{"formula": "beta-Si₃N₄", "case": "Tiᵢ defect, N↑ − N↓ equivalent to 2 μB at q = 0 and 1 μB at q = -1, higher-lying local minimum at q = -1", "xc": "HISS", "remark": "one charge is never the lowest (negative U)", "mass-weighted displacement ΔQ between the charge states (0/-1) [amu^½ Å]": 1.26, "largest displacement of an atom between the charge states (0/-1) [Å]": 0.08}
{"formula": "zinc-blende SiGe", "case": "Feᵢ defect, ordered alloy, total magnetic moment 3 μB for q = +1 and 2 μB for q = 0", "xc": "DFT-HSE06", "mass-weighted displacement ΔQ between the charge states (+1/0) [amu^½ Å]": 1.56, "largest displacement of an atom between the charge states (+1/0) [Å]": 0.12}
{"formula": "quartz (SiO₂)", "sg": "P3₂21", "case": "Auᵢ defect, net magnetization 1 μB (q = +2), 0 μB (q = +1)", "xc": "DD-r2SCAN", "mass-weighted displacement ΔQ between the charge states (+2/+1) [amu^½ Å]": 3.23, "largest displacement of an atom between the charge states (+2/+1) [Å]": 0.30}
{"formula": "extra H atom at an interstitial site near the amorphous ZrO₂/amorphous Al₂O₃ interface", "case": "distance to interface 1 = 2.7 Å, in a-Al₂O₃, CN(O) = 1 at q = +1, CN(Al) = 1 at q = -1", "xc": "DFT-HSE06", "remark": "one site in one model; this method missed its lab check; includes rebonding", "mass-weighted displacement ΔQ between the charge states (+1/-1) [amu^½ Å]": 10.9}
{"formula": "diamond cubic Si", "sg": "Fd-3m", "case": "interstitial Os, net spin 1 μB at charge +1 and 2 μB at charge 0", "xc": "DFT-HSE06", "mass-weighted displacement ΔQ between the charge states (+1/0) [amu^½ Å]": 0.63, "largest displacement of an atom between the charge states (+1/0) [Å]": 0.03}
{"formula": "wurtzite AlN", "sg": "P63mc", "case": "Ni on Al's site, net spin 2 μB at charge -1 and 1 μB at charge -2", "xc": "HISS", "mass-weighted displacement ΔQ between the charge states (-1/-2) [amu^½ Å]": 1.15, "largest displacement of an atom between the charge states (-1/-2) [Å]": 0.13}
{"formula": "wurtzite ZnO", "case": "Mn_Zn defect, net magnetization 4 μB (q = +1), 5 μB (q = 0)", "xc": "DFT-r2SCAN", "mass-weighted displacement ΔQ between the charge states (+1/0) [amu^½ Å]": 2.28, "largest displacement of an atom between the charge states (+1/0) [Å]": 0.18}
{"formula": "single oxygen vacancy near the interface between (100)-oriented orthorhombic Hf₀.₅Zr₀.₅O₂ and the amorphous SiO₂ beneath it", "case": "1.8 Å into orthorhombic Hf₀.₅Zr₀.₅O₂ from interface 2, site bonded to 1 Hf + 2 Zr", "xc": "DFT-HSE06", "remark": "one site in one model; this method missed its lab check; includes rebonding", "mass-weighted displacement ΔQ between the charge states (0/-2) [amu^½ Å]": 7.3}
{"formula": "beta-Ga2O3", "sg": "C2/m", "case": "Cu on Ga's site, on the Ga site with 6 O neighbours at a mean 2.00 Å, net spin 2 μB at charge 0 and 1 μB at charge -1", "xc": "DFT-r2SCAN", "mass-weighted displacement ΔQ between the charge states (0/-1) [amu^½ Å]": 1.69, "largest displacement of an atom between the charge states (0/-1) [Å]": 0.15}
{"formula": "hexagonal La2O3", "sg": "P-3m1", "case": "Mn on La's site, net spin 2 μB at charge +4 and 1 μB at charge +3", "xc": "DD-r2SCAN", "remark": "the spin is unsure; may be a broken-symmetry spin state", "mass-weighted displacement ΔQ between the charge states (+4/+3) [amu^½ Å]": 4.14, "largest displacement of an atom between the charge states (+4/+3) [Å]": 0.30}
{"formula": "4H-SiC", "sg": "P63mc", "case": "interstitial Fe, net spin 3 μB at charge +1 and 2 μB at charge 0, in a metastable form at charge 0", "xc": "DFT-HSE06", "mass-weighted displacement ΔQ between the charge states (+1/0) [amu^½ Å]": 1.13, "largest displacement of an atom between the charge states (+1/0) [Å]": 0.11}
{"formula": "zinc-blende InP", "case": "Au_In defect, net magnetization 3 μB (q = +1), 2 μB (q = 0)", "xc": "DFT-HSE06", "remark": "the spin is unsure", "mass-weighted displacement ΔQ between the charge states (+1/0) [amu^½ Å]": 2.97, "largest displacement of an atom between the charge states (+1/0) [Å]": 0.13}
{"formula": "polar orthorhombic HfO₂", "sg": "Pca2₁", "case": "Lu_Hf defect, net magnetization 1 μB (q = 0), 0 μB (q = -1)", "xc": "DFT-HSE06", "remark": "the same atoms are lower as another defect", "mass-weighted displacement ΔQ between the charge states (0/-1) [amu^½ Å]": 3.24, "largest displacement of an atom between the charge states (0/-1) [Å]": 0.19}
{"formula": "HfZrO₄", "sg": "Pc", "case": "Pt_Hf defect, net magnetization 1 μB (q = -3), 0 μB (q = -4)", "xc": "DD-r2SCAN", "remark": "it has rearranged away from the named sites; one charge is never the lowest (negative U)", "mass-weighted displacement ΔQ between the charge states (-3/-4) [amu^½ Å]": 13.01, "largest displacement of an atom between the charge states (-3/-4) [Å]": 0.85}
{"formula": "m-ZrO₂", "case": "V_O defect, 4-fold Zr-coordinated O site, mean distance 2.21 Å, total magnetic moment 0 μB for q = 0 and 1 μB for q = -1", "xc": "DFT-HSE06", "mass-weighted displacement ΔQ between the charge states (0/-1) [amu^½ Å]": 1.58, "largest displacement of an atom between the charge states (0/-1) [Å]": 0.10}
{"formula": "O-vacancy defect near the interface of an amorphous SiO₂ film on amorphous InGaZnO₄", "case": "at a depth of 1.5 Å in amorphous SiO₂ from interface 2, 2-fold coordinated by Si", "xc": "DFT-HSE06", "remark": "one site in one model; one charge is only metastable; includes a wider rearrangement of the stack; the carrier is trapped on other atoms nearby; a lower state of another sort isn't counted; not converged with the cell's size; this method missed its lab check; includes rebonding", "mass-weighted displacement ΔQ between the charge states (+2/0) [amu^½ Å]": 36.1}
{"formula": "extra H atom at an interstitial site near the amorphous HfO₂/amorphous In₃GaZn₂O₈ interface", "case": "3.0 Å deep in the amorphous In₃GaZn₂O₈ measured from interface #1, number of bonds: 1 to O for charge +1 e, 1 to Ga and 1 to In for charge -1 e", "xc": "DFT-HSE06", "remark": "one site in one model; one charge is only metastable; this method missed its lab check; includes rebonding", "mass-weighted displacement ΔQ between the charge states (+1/-1) [amu^½ Å]": 14.6}
{"formula": "H interstitial near the m-ZrO₂(001)/a-SiO₂ interface", "case": "distance to interface 1 = 6.3 Å, in a-SiO₂, CN(O) = 1 at q = +1, CN(Si) = 1 at q = -1", "xc": "DFT-HSE06", "remark": "one site in one model; a metastable level; this method missed its lab check; includes rebonding", "mass-weighted displacement ΔQ between the charge states (+1/0) [amu^½ Å]": 4.6}
{"formula": "diamond-cubic Ge", "case": "Bi_Ge-V_Ge complex, net magnetization 1 μB (q = 0), 2 μB (q = -1)", "xc": "HISS", "remark": "the spin is unsure", "mass-weighted displacement ΔQ between the charge states (0/-1) [amu^½ Å]": 3.06, "largest displacement of an atom between the charge states (0/-1) [Å]": 0.17}
{"formula": "3C-GaP", "case": "Ru_Ga defect, net magnetization 2 μB (q = -1), 3 μB (q = -2)", "xc": "HISS", "remark": "the spin is unsure", "mass-weighted displacement ΔQ between the charge states (-1/-2) [amu^½ Å]": 1.93, "largest displacement of an atom between the charge states (-1/-2) [Å]": 0.13}
{"formula": "O-vacancy defect near the interface of an amorphous HfO₂ film on amorphous Al₂O₃", "case": "site with 1 Al and 2 Hf neighbors in amorphous Al₂O₃, 0.3 Å away from interface 2", "xc": "DFT-HSE06", "remark": "one site in one model; the glass itself may hold the carrier; the defect moves or rebonds away from this site; not converged with the cell's size; a lower structure may be missing; this method missed its lab check; includes rebonding", "mass-weighted displacement ΔQ between the charge states (+2/0) [amu^½ Å]": 18.4}
{"formula": "wurtzite GaN", "case": "Ge_N defect, net magnetization 2 μB (q = +3), 3 μB (q = +2)", "xc": "DD-r2SCAN", "remark": "one charge is never the lowest (negative U); the same atoms are lower as another defect; the spin is unsure", "mass-weighted displacement ΔQ between the charge states (+3/+2) [amu^½ Å]": 8.09, "largest displacement of an atom between the charge states (+3/+2) [Å]": 0.69}
{"formula": "H interstitial at the SiO₂/Si₀.₇₅Ge₀.₂₅(110) interface (Si₀.₇₅Ge₀.₂₅ strained to Si)", "case": "distance to interface 2 = 5.2 Å, in a-SiO₂, CN(O) = 1 at q = +1, CN(Si) = 1 at q = -1", "xc": "DFT-HSE06", "remark": "one site in one model; a metastable level; its depth differs with its charge; this method missed its lab check; includes rebonding", "mass-weighted displacement ΔQ between the charge states (0/-1) [amu^½ Å]": 6.9}
{"formula": "HfSiO4", "sg": "I41/amd", "case": "vacancy of O, net spin 1 μB at charge -1 and 0 μB at charge -2", "xc": "DFT-HSE06", "remark": "one charge is never the lowest (negative U); the spin is unsure", "mass-weighted displacement ΔQ between the charge states (-1/-2) [amu^½ Å]": 3.32, "largest displacement of an atom between the charge states (-1/-2) [Å]": 0.22}
{"formula": "InGaZnO₄", "sg": "P2/m", "case": "Hᵢ-Oᵢ complex, ordered cation arrangement, net magnetization 1 μB (q = +2), 0 μB (q = +1), local-minimum rather than ground-state structure for q = +1", "xc": "HISS", "remark": "the pair isn't bound at some charges", "mass-weighted displacement ΔQ between the charge states (+2/+1) [amu^½ Å]": 4.30, "largest displacement of an atom between the charge states (+2/+1) [Å]": 1.07}
{"formula": "extra H atom at an interstitial site near the amorphous HfO₂/amorphous In₂O₃ interface", "case": "distance to interface 2 = 6.8 Å, in a-In₂O₃, CN(O) = 1 at q = +1, CN(In) = 2 at q = -1", "xc": "DFT-HSE06", "remark": "one site in one model; one charge is only metastable; its depth differs with its charge; this method missed its lab check; includes rebonding", "mass-weighted displacement ΔQ between the charge states (+1/-1) [amu^½ Å]": 14.8}
{"formula": "extra H atom at an interstitial site near the amorphous Al₂O₃/amorphous InGaZn₄O₇ interface", "case": "distance to interface 1 = 3.9 Å, in a-Al₂O₃, CN(O) = 1 at q = +1, CN(Al) = 2 at q = -1", "xc": "DFT-HSE06", "remark": "one site in one model; one charge is only metastable; this method missed its lab check; includes rebonding", "mass-weighted displacement ΔQ between the charge states (+1/-1) [amu^½ Å]": 12.8}
{"formula": "gallium on the hafnium site near the interface of a-HfO₂ on a-InGaZn₄O₇", "case": "at a depth of 0.7 Å in amorphous HfO₂ from interface 1, 5-fold coordinated by O", "xc": "DFT-HSE06", "remark": "one site in one model; a metastable level; the glass itself may hold the carrier; this method missed its lab check; includes rebonding", "mass-weighted displacement ΔQ between the charge states (+1/0) [amu^½ Å]": 6.0}
{"formula": "alpha-Al₂O₃", "sg": "R3̄c", "case": "Ir_Al defect, net magnetization 1 μB (q = -3), 0 μB (q = -4)", "xc": "DFT-HSE06", "remark": "one charge is never the lowest (negative U); an unsure charge correction", "mass-weighted displacement ΔQ between the charge states (-3/-4) [amu^½ Å]": 8.52, "largest displacement of an atom between the charge states (-3/-4) [Å]": 0.98}
{"formula": "an O vacancy near the interface of amorphous Al2O3 on amorphous SiO2", "case": "4.7 Å into the amorphous SiO2 from interface 1, at a site bonded to 2 Si", "xc": "DFT-HSE06", "remark": "one site in one model; this method missed its lab check; includes rebonding", "mass-weighted displacement ΔQ between the charge states (+2/0) [amu^½ Å]": 18.2}